First-principles data

Crystal  Symmetry  System  Method  Remark  Drop in κ_lat at T = 300 K [%]  Defect-induced thermal resistivity at 300 K [m K/kW]
3C-carborundum  F4̄3m, cubic  Zn-for-Si substitution (Zn_Si), neutral defect with 2 unpaired electrons, concentration 1 × 10²⁰ cm⁻³  PBEsol (partly with r²SCAN force constants) + T-matrix and Boltzmann transport  the same calculation in r2SCAN missed its lab check; leaves out scattering by the defect's spin or reorientation; may not be converged in the phonon mesh; rough, as its spin state depends on the k-points  63  3.5
cubic diamond (C)  -  substitutional Mn, charge -1, no free-carrier scattering, 1e20 defects/cm³  PBEsol (partly with r²SCAN force constants) + T-matrix and Boltzmann transport  the same calculation in r2SCAN missed its lab check on dopants that give free carriers; from a small supercell, whose images affect the defect strongly  74  1.2